First-principles data

1. ZrTiCuIn (#99): HSEsol electronic density of states near the Fermi level (within about 0.2 eV) 0.587 states/eV per atom
2. ZnHgS₂ (#31): PBEsol volume per atom 23.2 A^3/atom
3. MgY₂InO (#123): r²SCAN+rVV10 electronic density of states near the Fermi level (within about 0.4 eV) 0.482 states/eV per atom
4. Sc3YAl2N6 (P-3m1): PET-OMAD-S (machine-learned potential) volume per atom 10.7 A^3/atom
5. Ti₅In (#189): MGGAC electronic density of states near the Fermi level (within about 0.2 eV) 0.719 states/eV per atom
6. Pb₃ZnS₃Te (#160): PBEsol+U calculated E_gap 0.70 eV
7. Ta₂W₂Ru (#69): PBEsol calculated E_gap 0.00 eV
8. ZrSe (#63): r²SCAN+D3(BJ)-ATM+SOC volume per atom 19.7 A^3/atom
9. RhScBr₆ (#5): HSE06+D3 volume per atom 29.2 A^3/atom
10. La2SbSe (R-3m): PET-OMAD-S (machine-learned potential) K_0 62 GPa
11. ScBiSe₃ (#11): PBEsol volume per atom 27.1 A^3/atom
12. Hf₄P (#221): PBEsol (remark: without LO-TO splitting) highest optical phonon frequency at Γ 506 cm-1